Calculations on the reaction [CH2O3S]H* + RuO4 → [CH2O3S]ORuO2(OH)* at a full inhibitor layer of methanesulfonic acid (bound by MeSO3H → CH3SO3* + ½ H2; 5.4 per nm²) on clean Cu(111) surface (1.48 nm² supercell) with r2SCAN+rVV10 (remark: not checked against measurements; an unconfirmed saddle; the reference layer relaxed to a lower form) yield an energy of the transition state with respect to the separated reactants of 0.74 eV.
Calculations on the reaction MoCl5 → MoCl4* + Cl* at a full inhibitor layer of aniline (bound by aniline + OH* → C6H6N* + H2O; 3.6 per nm²) on wurtzite CoO(0001) with 5.7 bridging OH per nm² (a model of cobalt's native oxide) (1.40 nm² cell) with r2SCAN+rVV10 (remark: not checked against measurements; its electronic state is in doubt; the top may be a constrained point on the way into the layer) yield an energy of the transition state with respect to the separated reactants of -1.36 eV and an E_TS(inhibited) − E_TS(uninhibited), each at its best site of 2.72 eV.